{"formula": "reaction MoHCp(CO)3* → MoH(CO)3* + (Cp)* on Mo(110) precovered with 1.7 (Cp) per nm²", "case": "supercell area of 1.75 nm²", "xc": "harmonic transition-state theory on RPBE//rev-vdW-DF2", "remark": "only an estimate, as no saddle converged; may be too fast, as any rise to the separated fragments isn't counted", "log10(sr) at 300 °C, with sr the reactive sticking coefficient without blocking by the layer": -13.1}
{"formula": "amorphous Ga-Zn mixed oxide with a molar Ga-to-Zn ratio of 1:5", "case": "O atom (bonded to 1 Ga and 2 Zn at 1.87 to 2.00 Å), undefected host, quenched structure no. 5", "xc": "HSE06 on r2SCAN geometries", "remark": "such values missed their lab check; a learned potential made the glass", "C_Q(¹⁷O) [MHz]": 5.18}
{"formula": "c-boron monoarsenide", "case": "pair made of substitutional silicon on the arsenic site and hydrogen in an interstitial position, charge 0, Cs symmetry, atom: the defect's H, with 1 B and 1 Si as neighbours", "xc": "r²SCAN", "on-site force constant along the stiffest axis (all other atoms fixed) [eV/Å²]": 24.2, "on-site force constant along the intermediate principal axis (all other atoms fixed) [eV/Å²]": 3.00, "self-force constant along the softest principal axis with the rest of the lattice frozen [eV/Å²]": 0.67, "ΔZPE (H − D, harmonic approximation) [meV]": 68}
{"formula": "solid C10H16N2S4Te (SMILES S=C(S[Te]SC(=S)N1CCCC1)N1CCCC1)", "case": "P21/c molecular crystal with 4 formula units in the primitive unit cell", "xc": "r2SCAN+rVV10//rev-vdW-DF2", "remark": "the same calculation in rev-vdW-DF2 missed its lab check on differences between like compounds", "sublimation energy at 0 K without ZPE [kJ/mol]": 175.4, "approximate solid-to-gas enthalpy change at 298 K (static energy change − 2RT) [kJ/mol]": 170.4}
{"formula": "initially bare anatase TiO2(001), after adsorbing 5.5 HF per nm²", "case": "removal of one surface atom as TiF4(g), 1.28 nm² cell", "xc": "rev-vdW-DF2//r2SCAN+rVV10", "remark": "not checked against measurements; a rebuilt layer, which a real surface needn't reach; an upper bound; the starting surface has a lower form", "energy cost of removal at the easiest site found, with any ligands abstracted from the surface [eV]": 2.47}
{"formula": "amorphous Ga-Zn mixed oxide with a molar Ga-to-Zn ratio of 1:1", "case": "Ga atom (with a share of the trapped electrons; neighbours O at 1.87, 1.88 and 2.03 Å; H at 1.99 Å; nearest metal Zn at 2.40 Å; 1.72 Å from the defect) at an O vacancy holding one H (charge -1; as H on metal; the missing O was bonded to 2 Ga and 1 Zn; nearest metals Ga at 1.7 Å, Ga at 2.0 Å, Zn at 2.2 Å, Ga at 3.6 Å and Ga at 3.6 Å)", "xc": "LAK on r2SCAN geometries", "remark": "such values missed their lab check; a learned potential made the glass; metals trap two of the electrons", "C_Q(⁷¹Ga) [MHz]": 20.9, "asymmetry parameter η of the electric field gradient tensor": 0.79}
{"formula": "clean α-Al2O3(0001)", "case": "Si atom (bonded to 2 F, and to O of the surface) of intact adsorbed SiF2, adsorption density 0.73 nm⁻²", "xc": "PBEsol ΔSCF on r2SCAN+rVV10 geometries", "remark": "its lab check passed, but had no case like this; partly dissociated, with a bond stretched by over 18%; at best metastable, as a reacted form is lower", "Si 2p3/2 binding energy (referenced to the vacuum level of the adsorbate-free surface, calibrated to one measured line) [eV]": 107.37}
{"formula": "solid Mg2(C8H17N2)4 (C8H17N2 has SMILES CC[N-]C(C)=NC(C)(C)C)", "case": "ordered representation of a disordered molecular crystal, in space group P21/c, primitive cell containing 4 formula units", "xc": "rev-vdW-DF2", "ρ [g/cc]": 1.108, "length of the unique-axis lattice vector [Å]": 16.475}
{"formula": "amorphous In-Zn mixed oxide with a molar In-to-Zn ratio of 2:1", "case": "O atom (bonded to 3 In and 1 Zn; 2.80 Å from the defect) at interstitial H (charge +1; as a hydroxyl; nearest metals Zn at 2.4 Å, Zn at 2.5 Å, Zn at 2.5 Å, In at 2.8 Å and Zn at 2.9 Å)", "xc": "LAK on r2SCAN geometries", "remark": "such values missed their lab check; a learned potential made the glass; the sign means little, as η is near 1", "C_Q(¹⁷O) [MHz]": -2.78}
{"formula": "α-cristobalite SiO2(101) with 4.9 single silanols per nm²", "case": "band of the O-H stretch of weakly hydrogen-bonded OH bonded to Si (the lower in wavenumber of 2 such; one mode per cell) at the reacting site before the step Ge-O-H* + HfCl4 → Ge-O-HfCl3* + HCl (earlier: GeCl4 binds at O-H and loses Cl as HCl, then H2O replaces the grafted group's Cl with OH, releasing HCl (three times)), 1.6 nm² cell", "xc": "r2SCAN+rVV10", "average length of the stretching bonds [Å]": 0.968, "bond-projected interatomic force constant in Cartesian coordinates [eV/Å²]": 47.0, "HB length (H...O) [Å]": 2.29}
{"formula": "amorphous In-Ga-Zn-O (In:Ga:Zn = 3:1:1)", "case": "O atom (bonded to 1 In, 1 Ga and 1 Zn at 1.85 to 2.21 Å), undefected host, quenched structure no. 7", "xc": "HSE06 on r2SCAN geometries", "remark": "such values missed their lab check; a learned potential made the glass", "C_Q(¹⁷O) [MHz]": 5.84}
{"formula": "boron nitride", "sg": "#216", "case": "substitutional iron on the boron site, spin-polarized, total moment 4 μB at charge state +1 and 5 μB at charge state 0, not the lowest-energy structure but a metastable one at charge state +1", "xc": "HISS", "remark": "a lower electronic state was found; such values missed their lab check", "full width at half maximum of the emission band at 0 K for electron capture at charge +1 [eV]": 0.58}